First-principles data

Formula & System & Theory & Remark & Shortest bond length Cl-Zr (to the surface) [Å] & Longest bond length Cl-Zr (to the surface) [Å] & Height above the adsorbate-free surface's top heavy atom [Å] \\
\hline
clean m-ZrO₂(1̄11) & Cl atom (bonded to 2 Zr of the surface) of reacted SiH3Cl (split into SiH3 (on O) and Cl (on Zr)), adsorbate coverage of 0.75 per nm² & r2SCAN+rVV10 & other products may be lower & 2.59 & 3.00 & 0.9 \\